atomic H on the (110) facet of RuSi in the CsCl structure, Ru/Si-terminated, precovered with 10.3 O per square nanometre (A = 0.97 nm²) was studied in rev-vdW-DF2 (remark: the surface itself rearranges; the layer has a lower arrangement that the search missed; may include a further rebuilding of the surface), where its net Bader charge on the adsorbate equals -0.12 e, its work function change on adsorption equals -0.06 eV and its highest harmonic wavenumber of the adsorbate equals 1884 cm-1.
Within rev-vdW-DF2, CHCHC/NiAl(100) (Al-terminated) is found to have a net Bader charge on the adsorbate of -2.49 e, a work function change on adsorption (one adsorbate per 1.0 nm²) of -0.22 eV and a highest harmonic wavenumber of the adsorbate of 2997 cm-1.
Within rev-vdW-DF2, SiF2I adsorbed on the (110) facet of tetragonal-phase MoSi2 terminated by molybdenum and silicon is found to have a net Bader charge on the adsorbate of -0.42 e, a work function change on adsorption (one adsorbate per 1.25 nm²) of 0.62 eV and a highest harmonic wavenumber of the adsorbate of 833 cm-1.
HBr/Ni(100), clean surface (molecularly adsorbed at 1.04 per nm²) was studied in r2SCAN+rVV10 (remark: at best metastable, as a reacted form is lower in r2SCAN+rVV10), where its net Bader charge on the adsorbate equals 0.06 e, its work function change on adsorption equals -0.56 eV and its magnitude of the adsorbate's Hirshfeld spin moment equals 0.00 μB.
Within r2SCAN+rVV10, hexafluoroacetylacetone (enol) adsorbed on Si(111), with one Cl on each top Si atom (molecularly adsorbed at 0.87 per nm²) is found to have a net Bader charge on the adsorbate of -0.02 e and a vacuum level shift on adsorption of 0.05 eV.
cyclo[C(CH3)N(CH3)SiN(CH3)] on the mixed Ni/Si-terminated (010) surface of NiSi (b < a < c setting) was studied in rev-vdW-DF2, where its net Bader charge on the adsorbate equals -0.79 e, its work function change on adsorption (one adsorbate per 1.16 nm²) equals -1.10 eV and its highest harmonic wavenumber of the adsorbate equals 3013 cm-1.
Co(acac)3 adsorbed on Si-terminated CoSi2(111) precovered with 6.1 Co per nm² (1.49 nm² cell, acac: acetylacetonate) was studied in rev-vdW-DF2, where its net Bader charge on the adsorbate equals -1.10 e, its work function change on adsorption equals -1.40 eV and its highest harmonic wavenumber of the adsorbate equals 3118 cm-1.
an adsorbed Cl atom on the Si-terminated Mo3Si(110) surface precovered with 5.9 O atoms/nm² (A = 1.35 nm²) was studied in rev-vdW-DF2, where its net Bader charge on the adsorbate equals -0.72 e, its work function change on adsorption equals 0.20 eV and its highest harmonic wavenumber of the adsorbate equals 317 cm-1.